Calculated properties

When cubic NbCrSrBaO₆ (space group F4̄3m, No. 216) is calculated with DFT-PBEsol (remark: not the ground state; doubtful: the cell and its end members may not have kept one structure), the mixing energy relative to Ba₂CrNbO₆ and Sr₂CrNbO₆ in the Fm3̄m structure is 5.145 meV atom⁻¹.